Calculated properties

Hf10Ga3Sb3 (P-62m)
functional: r2SCAN meta-GGA
reflectivity (450 nm): 52 %
reflectivity (550 nm): 51 %
reflectivity (633 nm): 52 %
reflectivity (650 nm): 53 %